DFT results

According to rMS-RPBEl, Li2B2Se3S (#5) has a mean electron mass of 0.43 electron masses.
At the PBEsol level, Sn2Au3Ge2 (#12) shows a volume of 21.1 Å³ per atom.